Computed values

Compound, Space group, System, Theory, Net moment [μB per atom]
ordered MoReS1.5Te2.5, "P3m1, trigonal", at 1 GPa, rVV10, 0.02